Formula  Space group  Functional  Remark  Heat of formation [eV/atom]
ordered Cd0.5Zn0.5Se0.75Te0.25  C2  vdW-DF-C09  doubtful: it includes the strain energy of another functional's geometry  -0.48
W2MoS4Se2  P-6m2  DFT-r2SCAN  doubtful: it includes the strain energy of another functional's geometry  -0.83